DFT results

crystal; space group; system; method; remark; result
WMnRuAl; F-43m; -; hybrid DFT (HSE06); -; "Poisson's ratio (Hill average) 0.252; longitudinal speed of sound in a polycrystal 6.566 km/s; transverse speed of sound in a polycrystal 3.783 km/s; elastic Debye temperature 528.7 K"
YCo3B2; P6/mmm; at 20 GPa; PBEsol+DMFT; -; "largest lasting moment of a d shell in the paramagnet 0.107 μB; largest instantaneous moment of a d shell 1.396 μB; mass enhancement of the quasiparticles 1.281"
Ta₂Ti₃CN₄; #156; -; PBEsol+SOC; -; net magnetic moment 0.1 μB per atom
Ba2CaZn3O3S3; R3; -; optPBE-vdW; -; bulk modulus 59 GPa
RhIr₂Al₃; #123; -; r2SCAN-L; -; formation energy -1.0 eV per atom
Li₂AgSO₄F; #111; -; BLYP; -; formation energy -1.6 eV per atom
RuIr₃; #123; in the FeIr₃ lattice; hybrid DFT (HSE06); -; calculated band gap 0.0 eV
Ga2AlP3; Pmm2; -; PET-OMAD-S (machine-learned potential); -; volume 20 Å³ per atom
Sn₄Cd₂SeTe₅; #156; in the Sn₄Ge₂SeTe₅ lattice; DFT (PBEsol); -; lowest optical phonon at the zone centre (negative if imaginary) 24.62 cm⁻¹
Pd₃Zn; #187; in the Cu₃Zn lattice; HSE12s; -; calculated band gap 0.0 eV
MgSc₂HfN₄; #10; uniaxially strained by +2% along [100]; DFT (r2SCAN); -; lowest optical phonon at the zone centre (negative if imaginary) 113.4 cm⁻¹
CdHg₂Zn₂Te₅; #160; -; DFT (PBEsol); -; formation energy -0.3 eV per atom
Cd₃ZnSe₄; #160; -; PBE0+SOC; -; calculated smallest direct gap 2.044 eV
La₆SbPSe₄; #12; -; DFT (r2SCAN); without LO-TO splitting; highest zone-center phonon frequency 237 cm⁻¹
BaSrAl₃GaO₈; #143; -; r2SCAN+D4; -; calculated band gap 4.7 eV
Ag₂Na₃H₅; #12; -; PET-MAD-S 1.6 (machine-learned potential); -; volume 16 Å³ per atom